When a free-standing 2D crystal of PbSiAsSb in No. 160 (1 monolayer) is calculated with HSE06@PBE (remark: doubtful), the electron affinity is 4.0 eV. We ran PBE+D3 on the wurtzite copper hydride(10-10) surface (slab thickness = 12.2 Å) and found that its electron affinity is 3.8 eV. When a free-standing 2D crystal of BiSbTe3 in No. 166 (1 monolayer) is calculated with r²SCAN+D4 (remark: doubtful), the electron affinity is 4.3 eV. When the hexagonal zinc sulfide(10-10) surface (slab thickness = 6.5 Å) is calculated with revPBE+D3, the electron affinity is 3.2 eV. In the lab, ZnS (zincblende, F-43m) shows an electron affinity of 3.9 eV. When the (11-20) surface of InGa4P3As2 in R3m (7.9 Å film) is calculated with DFT (PBE), the electron affinity is 3.9 eV. When a free-standing 2D crystal of SnGeTeSe is calculated with hybrid DFT (HSE06) (remark: doubtful), the electron affinity is 3.5 eV. When a free-standing 2D crystal of Bi2Br2ClI3 is calculated with DFT (PBE) (remark: doubtful), the electron affinity is 4.1 eV. We ran DFT (PBEsol) on the zincblende gallium nitride(110) surface in No. 216 (slab thickness = 11.1 Å) and found that its electron affinity is 4.2 eV. Measurements on GaN (wurtzite, P63mc) find an electron affinity of 4.1 eV (298 K).